{"formula": "Sr3GaHO4", "sg": "I4/mcm", "xc": "r2SCAN + SOC", "r2SCAN gap with the coupling [eV]": 4.96}
{"formula": "MgHfZr", "sg": "P4/nmm", "xc": "r²SCAN", "reflectance (450 nm) [%]": 54, "reflectance (550 nm) [%]": 61, "reflectance (633 nm) [%]": 63, "reflectance (650 nm) [%]": 63}
{"formula": "Ni2Ir", "sg": "Immm", "xc": "r²SCAN", "field gradient Vzz (Ni) [×10²¹ V/m²]": 1.47, "field gradient's asymmetry (Ni)": 0.96, "quadrupole coupling size (Ni) [MHz]": 5.75, "highest NQR line (Ni) [MHz]": 3.29}
{"formula": "Ta12WO33", "sg": "C2", "xc": "r²SCAN", "bulk modulus [GPa]": 190}